Simulation summary

| Crystal | Symmetry | Case | Functional | Density of states N(E) averaged over approximately E_F ± 0.2 eV [states/eV per atom] | Spin polarization P close to the Fermi level [%] | Maximum local spin moment [μ_B] |
|---|---|---|---|---|---|---|
| Ba2F2FeO2 | I4/mmm | with the lattice vectors of Sr2FeO2F2 | r2SCAN+rVV10 | 0.121 | -54.82 | 3.267 |